Calculations on Ge4SSe3 (space group P21) with rev-vdW-DF2 yield a formation energy per atom of -0.28 eV/atom.
With LDA, we obtain for ZrTiCl8 (space group P2) (remark: doubtful: it includes the strain energy of another functional's geometry) a formation energy per atom of -1.90 eV/atom.
With LDA, we obtain for Cu5S4Se (space group R3m) (remark: doubtful: it includes the strain energy of another functional's geometry) a formation energy per atom of -0.20 eV/atom.
Calculations on PtIr3GeSi3 (space group Pm) with LDA yield a formation energy per atom of -0.66 eV/atom.
Calculations on InLiO (space group C2/m) with PBE yield a formation energy per atom of -1.10 eV/atom.
Calculations on HfTa2Nb2Si5 (space group R3m) with r²SCAN yield a formation energy per atom of -0.24 eV/atom.
With PBE, we obtain for kappa-phase Hf9Re4Co a formation energy per atom of -0.35 eV/atom.
With PBEsol, we obtain for AgGa3 (space group P63/mmc) a formation energy per atom of 0.04 eV/atom.